r²SCAN+rVV10 predicts that CsRbO [C2/m] (orbitals: Cs O Rb) has a proportion of cesium s states at the bottom of the conduction band of a free-standing single layer of 23 %, a Cs d-projected weight of the lowest unoccupied states in a free-standing layer of 5 %, a proportion of oxygen s states at the bottom of the conduction band of a free-standing single layer of 4 %, an O p-orbital character of the CBM in the freestanding monolayer of 0.0 % and a proportion of rubidium s states at the bottom of the conduction band of a free-standing single layer of 19 %.